Simulation summary

Experimentally, SiO2 (P3121) has a static permittivity of 4.5 (quartz, at 1.8 GHz). At the LDA level, SiO2 (space group P3121) shows a static dielectric constant of 4.7.
Experimentally, unstrained AlAs (zincblende, F-43m) has a static permittivity of 10.06. According to GGA-PBE, AlAs (keeping the AlP lattice) has a static dielectric constant of 10.6.
At the GGA-PBEsol level, Cs3Cl2Br (space group Immm) (ε_[100] = -3.6%, uniaxial) shows a static dielectric constant of 6.0.
Experimentally, SrSe (Fm-3m) has a static permittivity of 8.5. At the GGA-PBE level, rock-salt SrSe shows a static dielectric constant of 11.9.
According to PBE+D3(BJ), BiBr3 (space group P-31m) has a static dielectric constant of 12.0.
According to r²SCAN, GaAl5P3As3 (space group P3m1) (+2% equibiaxial strain in (0001), other strain components zero) has a static dielectric constant of 10.6.
According to r²SCAN, ZnGaAlSe4 (space group I-4) has a static dielectric constant of 9.0.
According to GGA-PBEsol, GaAl2As3 (space group P3m1) (remark: doubtful) has a static dielectric constant of 13.1.
At the GGA-PBEsol level, ordered In0.25Al0.75N (space group P3m1) shows a static dielectric constant of 9.8.
In experiments on ZrO2 (P42/nmc), the static permittivity is 26 (tetragonal, ceramic, 298 K, at 100 kHz). At the GGA-PBEsol level, ZrO2 (space group P42/nmc) shows a static dielectric constant of 50.0.
Experiment gives unstrained MgTe (β, wurtzite, P63mc) a static permittivity of 6.1. According to GGA-PBEsol, wurtzite MgTe ([1-100] axis strained by +3%, remaining dimensions unchanged) has a static dielectric constant of 8.2.
When CsBr (Pm-3m) is measured, the static permittivity is 6.66 (290 K). According to GGA-PBEsol, rock-salt CsBr has a static dielectric constant of 5.8.
According to GGA-PBEsol, Sc2AlN3 (space group P-3m1) has a static dielectric constant of 37.6.
Experimentally, LiNbO3 (R3c) has a static permittivity of 28 (single crystal, 298 K, component along modulating field). At the GGA-PBEsol level, LiNbO3 (space group C2/m) shows a static dielectric constant of 17.9.
At the GGA-PBEsol level, K2BiSbTe4 (space group C2/m) (remark: doubtful) shows a static dielectric constant of 33.5.
At the GGA-PBE level, AlBNP (space group P3m1) (-2% biaxial strain parallel to (0001)) shows a static dielectric constant of 10.1.
In experiments on unstrained PbZrO3 (Pbam), the static permittivity is 80 (ceramic, 298 K, small alternating voltage). At the GGA-PBEsol level, PbZrO3 (space group P4mm) (keeping the PbTiO3 lattice) shows a static dielectric constant of 104.9.
As measured, KTa0.50Nb0.50O3 (alloy) has a static permittivity of 290 (at 12.5 GHz, 350 nm film on R-plane sapphire, resonant cavity). According to GGA-PBEsol, K2TaNbO6 (space group Amm2) (-1.5% biaxial strain in the (001) plane) has a static dielectric constant of 92.1.
At the GGA-PBE level, LiGaAsCl (space group I212121) (at a pressure of 1.5 GPa) (remark: doubtful) shows a static dielectric constant of 14.7.
In experiments on unstrained SrF2 (Fm-3m), the static permittivity is 6.6. At the GGA-PBEsol level, strontiofluorite (SrF2) (+2% equibiaxial strain in (110), other strain components zero) shows a static dielectric constant of 8.0.
At the GGA-PBEsol level, α-LiFeO2-type LiInO2 (+3% biaxial strain parallel to (001)) shows a static dielectric constant of 28.0.
According to PBE+D3(BJ), CdCl2 (space group R-3m) has a static dielectric constant of 7.0.
At the r²SCAN level, K2HF (space group P4/mmm) shows a static dielectric constant of 6.4.
According to GGA-PBEsol, alpha-LiMgP has a static dielectric constant of 11.5.
As measured, MgF2 (tetragonal, P42/mnm) has a static permittivity of 5.165 (at 32.9 GHz). At the GGA-PBE level, fluorite MgF2 shows a static dielectric constant of 10.8.
Experiment gives unstrained PbTiO3 (perovskite, P4mm) a static permittivity of 200 (approximate value). According to GGA-PBEsol, tetragonal PbTiO3 (space group P4mm) (+3% biaxial strain in the (110) plane) (remark: doubtful) has a static dielectric constant of 62.0.
According to GGA-PBEsol, SrHF (space group F-43m) has a static dielectric constant of 8.1.
At the GGA-PBEsol level, CdZnS2 (space group P3m1) (+1% biaxial strain in the (0001) plane) (remark: doubtful) shows a static dielectric constant of 9.7.
At the GGA-PBEsol level, Ba2CaWO6 (space group I4/m) (+2.4% biaxial strain in the (110) plane, other dimensions held) shows a static dielectric constant of 34.9.
According to GGA-PBE, ScAlO3 (space group R3c) has a static dielectric constant of 16.2.
In the lab, unstrained BN (zincblende, F-43m) shows a static permittivity of 7.1. At the GGA-PBE level, BN (space group F-43m) ([110] axis strained by +2.4%, remaining dimensions unchanged) shows a static dielectric constant of 7.1.
According to GGA-PBEsol, C5Si (space group P3m1) has a static dielectric constant of 7.9.